{"formula": "clean Cu(111)", "case": "iodoethane adsorbed, simulation cell cross-section 0.88 nm²", "xc": "r2SCAN+rVV10", "shortest iodine–copper distance, from the molecule to the surface [angstrom]": 2.72, "net Bader charge of the adsorbed molecule [e]": 0.09}